Calculated properties

We ran r²SCAN+rVV10 on an In3AlN4(010) slab (Cm, monoclinic) and found that its valence band maximum below the vacuum level is 5.55 eV.